Calculated properties

clean In0.5Ga0.5As(110), recoil ejection of Ga from the surface, kick 25° from the outward normal at a random open azimuth to the Ga atom with 3 Ga-As bonds to the surface, 0.84 Å below the highest atom, 1.46 nm² cell at 0 K, single trajectory after a 7.027 eV recoil; r²SCAN molecular dynamics; local magnetic moment in the atomic spheres of the Ga at 13.35 fs 0.00 μ_B; local magnetic moment in the atomic spheres of the Ga at 26.7 fs 0.00 μ_B; local magnetic moment in the atomic spheres of the Ga at 44.28 fs 0.04 μ_B; local magnetic moment in the atomic spheres of the Ga at 60.37 fs 0.01 μ_B; local magnetic moment in the atomic spheres of the Ga at 77.48 fs 0.01 μ_B; local magnetic moment in the atomic spheres of the Ga at 99.28 fs 0.00 μ_B